- o-hafnium oxide [Pca2_1, orthorhombic], uniaxial strain ∥ [001]: -0.75%: mBJ hole mass (harmonic mean over directions) 2.086 m_e
- triclinic C5H3BrN2Se2 [P1, triclinic], at 4 gigapascals: r2SCAN+D3(BJ)-ATM hole mass (harmonic mean over directions) 1.308 m_e
- monoclinic tetrafluoroethylene [P2_1/c, monoclinic], at 4 gigapascals: HSE06+D3 computed band gap 6.91 eV
- tetragonal CaAg2GeS4 [I-42m, tetragonal]: HSE computed smallest direct gap 1.748 eV